First-principles data

wurtzite beryllium telluride, carriers: holes
functional: a thermal average over PBEsol's bands (fitted to HSE06's, with spin-orbit coupling)
m*h,cond (HSE06 bands): 0.388 m₀